Calculated properties

| Crystal | Symmetry | System | Functional | Remark | Result |
|---|---|---|---|---|---|
| rhombohedral Cl₆Cs₂LiLu | R3̄m | +2.4% uniaxial strain along [11-20] | rSCAN | - | average electron effective mass 1.20 m₀ |
| cubic LiPd₂Zn | Fm3̄m | - | PET-MAD-S 1.6 (machine-learned potential) | - | volume per atom 13.5 Å³ per atom |
| tetragonal InNaO | P4/mmm | - | DFT (PBEsol) | - | ρ 5.145 g/cm^3; average nearest-neighbor distance 2.268 Å; a 3.344 Å; cell parameter along the c axis 4.438 Å; avg. NN distance at the Na site (2 neighbors) 2.365 Å |
| trigonal CdS₂Se₂Zn₃ | P3m1 | -2.4% biaxial strain in the (0001) plane | WC | - | volume per atom 21.3 Å³ per atom |
| MgHfO3 | I4/mcm | - | SCAN | doubtful: it includes the strain energy of another functional's geometry | formation enthalpy -3.18 eV atom⁻¹ |
| rhombohedral CCrHf₄N₄ | R3m | on the lattice of Hf4TiCN4 | DFT (PBE) | - | DOS near EF (about ±0.2 eV) 0.257 states/eV per atom; spin polarization near the Fermi level -9.83 %; maximum local spin moment 2.333 μ_B |
| trigonal LaLuO₃ | P3m1 | -0.8% biaxial strain in the (0001) plane | DFT (PBEsol) | - | volume per atom 14.0 Å³ per atom |
| hexagonal ClNbP | P6̄m2 | on the lattice of NbPBr | PBE+D3(BJ) | - | average nearest-neighbor distance 2.514 Å; avg. NN distance at the Cl site (3 neighbors) 2.574 Å |